First-principles data

[HSE06 on r2SCAN geometries] amorphous InGaZnO4 generated with a cooling rate of 3 K/ps, O atom (bonded to 1 In and 2 Ga; 2.62 Å from the defect) at an O vacancy (charge +2; the missing O was bonded to 1 In and 2 Ga; nearest metals Ga at 2.2 Å, In at 2.5 Å, Ga at 2.7 Å, Ga at 3.2 Å and In at 3.7 Å) (remark: such values missed their lab check; a learned potential made the glass; includes a lasting rearrangement of the glass): NQCC C_Q for ¹⁷O = 5.54 MHz
[HSE06 on r2SCAN geometries] In-Ga-Zn oxide (amorphous, 4:2:3 metal atomic ratio), O atom (bonded to 2 In and 2 Zn; 3.01 Å from the defect) at an O vacancy (charge +2; the missing O was bonded to 2 In, 1 Ga and 1 Zn; nearest metals Zn at 1.8 Å, Ga at 2.5 Å, In at 2.6 Å, In at 2.7 Å and Zn at 3.5 Å) (remark: such values missed their lab check; a learned potential made the glass; the structure isn't a minimum in HSE06): NQCC C_Q for ¹⁷O = 2.35 MHz
[r2SCAN with semicore states] In-Ga-Zn oxide (amorphous, 1:1:2 metal atomic ratio), O atom (bonded to 2 In and 2 Zn at 1.88 to 2.17 Å), defect-free, quenched sample 3 (remark: such values missed their lab check; a learned potential made the glass): NQCC C_Q for ¹⁷O = -2.16 MHz
[r2SCAN] In-Ga-Zn oxide (amorphous, 3:1:2 metal atomic ratio), O atom (bonded to 3 In and 1 Zn; 2.89 Å from the defect) at an O vacancy holding one H (charge -1; as H on metal; the missing O was bonded to 3 In; nearest metals In at 1.5 Å, In at 2.2 Å, Ga at 2.5 Å, In at 2.7 Å and In at 3.5 Å) (remark: such values missed their lab check; a learned potential made the glass; it may ionize in a larger cell; metals trap two of the electrons, and in HSE06 such forms are almost never as stable as charge +1; includes a lasting rearrangement of the glass): NQCC C_Q for ¹⁷O = 1.93 MHz, EFG asymmetry parameter η = 0.58
[HSE06 on r2SCAN geometries] In-Ga-Zn oxide (amorphous, 2:1:1 metal atomic ratio), O atom (bonded to 1 In and 3 Zn at 1.94 to 2.18 Å), defect-free, quenched sample 3 (remark: such values missed their lab check; a learned potential made the glass): NQCC C_Q for ¹⁷O = -1.84 MHz
[HSE06 on r2SCAN geometries] In-Ga-Zn oxide (amorphous, 1:3:6 metal atomic ratio), O atom (bonded to 1 Ga and 2 Zn at 1.79 to 1.95 Å), defect-free, quenched sample 2 (remark: such values missed their lab check; a learned potential made the glass; the sign means little, as η is near 1): NQCC C_Q for ¹⁷O = 4.33 MHz
[HSE06 on r2SCAN geometries] In-Ga-Zn oxide (amorphous, 1:4:1 metal atomic ratio), O atom (bonded to 1 In and 2 Ga; 3.86 Å from the defect) at interstitial H (charge -1; as H on metal; nearest metals Ga at 1.6 Å, Ga at 2.5 Å, In at 2.7 Å, Ga at 2.9 Å and Ga at 3.4 Å) (remark: such values missed their lab check; a learned potential made the glass; usually not the lowest form at this charge): NQCC C_Q for ¹⁷O = 6.59 MHz
[r2SCAN] amorphous ternary oxide containing indium and zinc in a mole ratio of 1 to 1, O atom (bonded to 2 In and 2 Zn; 3.21 Å from the defect) at an O vacancy holding one H (charge -1; as H on metal; the missing O was bonded to 3 In and 1 Zn; nearest metals In at 1.7 Å, In at 2.3 Å, In at 2.5 Å, In at 2.5 Å and Zn at 3.5 Å) (remark: such values missed their lab check; a learned potential made the glass; it may ionize in a larger cell; metals trap two of the electrons, and in HSE06 such forms are almost never as stable as charge +1; the sign means little, as η is near 1): NQCC C_Q for ¹⁷O = 1.28 MHz, EFG asymmetry parameter η = 0.97
[r2SCAN] In-Ga-Zn oxide (amorphous, 10:1:1 metal atomic ratio), O atom (bonded to 4 In at 2.12 to 2.40 Å), defect-free, quenched sample 4 (remark: such values missed their lab check; a learned potential made the glass): NQCC C_Q for ¹⁷O = 2.41 MHz, EFG asymmetry parameter η = 0.61